Calculated properties

With PET-MAD (a learned potential), we obtain for Si migration along O-Si⁴⁺-O at the Si(110)/SiO2 interface under -0.1% strain (model A, around site 8, Si-O-Si angles 129° and 153°) a final-state energy relative to the initial state of the hop of -0.309 eV and a migration barrier Em of 0.581 eV.